Nb_6 cluster on the clean α-Al2O3(0001) surface, lowest-energy isomer identified, without surface reaction by rev-vdW-DF2 (remark: the same calculation in r2SCAN+rVV10 missed its lab check; the program warned about an electronic state) -> per-atom atomization energy of the supported cluster, to free atoms and the bare surface 5.49 eV
ZnO(10-10)-supported Mn_6 (clean surface, wurtzite phase), lowest-energy isomer identified, without surface reaction by DFT-PBEsol (remark: the same calculation in r2SCAN+rVV10 missed its lab check; a larger cell may hold a lower, longer shape) -> per-atom atomization energy of the supported cluster, to free atoms and the bare surface 2.86 eV
Re ad-cluster of 4 atoms on a freestanding MoS2 sheet one layer thick, lacking one in 16 of its top S atoms, lowest-energy isomer identified, without surface reaction by HSE06+D3(BJ)//r2SCAN+rVV10 (remark: the same calculation in r2SCAN+rVV10 missed its lab check; rests on an intact structure that is metastable against reacting with the surface) -> per-atom atomization energy of the supported cluster, to free atoms and the bare surface 4.96 eV
3-atom Sb cluster on the bare, p(2×2)-reconstructed Si(100) surface with buckled dimers, lowest-energy isomer identified, without surface reaction by DFT-PBEsol (remark: the same calculation in r2SCAN+rVV10 missed its lab check) -> per-atom atomization energy of the supported cluster, to free atoms and the bare surface 3.50 eV
5-atom Nb nucleus on an Ag(111) substrate, lowest-energy isomer identified, without surface reaction by DFT-PBEsol (remark: the same calculation in r2SCAN+rVV10 missed its lab check; the program warned about an electronic state) -> per-atom atomization energy of the supported cluster, to free atoms and the bare surface 5.72 eV
Nb_6 on the (101) surface of α-cristobalite SiO2 bearing 4.9 F atoms per nm², lowest-energy isomer identified, without surface reaction by rev-vdW-DF2 (remark: the same calculation in r2SCAN+rVV10 missed its lab check; rests on an intact structure that is metastable against reacting with the surface; the program warned about an electronic state) -> per-atom atomization energy of the supported cluster, to free atoms and the bare surface 4.76 eV
Mn_5 cluster on monolayer MoTe2, lowest-energy isomer identified, without surface reaction by rev-vdW-DF2 (remark: the same calculation in r2SCAN+rVV10 missed its lab check; rests on an intact structure that is metastable against reacting with the surface; the program warned about an electronic state; a cluster changed between flat and heaped in this method; its magnetic state differs between methods; the flat form isn't level) -> per-atom atomization energy of the supported cluster, to free atoms and the bare surface 1.85 eV
2-atom bismuth cluster supported on monolayer SnS2 in the 1T phase, lowest-energy isomer identified, without surface reaction by r2SCAN+rVV10 (remark: this method missed its lab check) -> per-atom atomization energy of the supported cluster, to free atoms and the bare surface 1.31 eV
supported Bi_3 cluster on the θ-TaN(0001) surface with a complete NH layer in the next N positions, lowest-energy isomer identified, without surface reaction by RPBE (remark: the same calculation in r2SCAN+rVV10 missed its lab check; an idealized termination) -> per-atom atomization energy of the supported cluster, to free atoms and the bare surface 1.49 eV
a 6-atom Nb cluster on bare GaN(10-10), lowest form found, unreacted with the surface by DFT-PBEsol (remark: the same calculation in r2SCAN+rVV10 missed its lab check; a larger cell may hold a lower, longer shape; rests on an intact structure that is metastable against reacting with the surface; the program warned about an electronic state; the flat form isn't level) -> per-atom atomization energy of the supported cluster, to free atoms and the bare surface 6.17 eV